{"compound": "InLiNiZr", "space_group": "F-43m, #216", "system": "neutral Ni on the In site (NiIn), 32-atom supercell", "method": "DFT (LDA)", "remark": "doubtful: the moment doesn't fit the electron count, so bands are partly filled on this k-mesh", "total spin moment ms of the cell [Bohr magnetons]": 0.756, "maximum local spin moment [Bohr magnetons]": 0.281}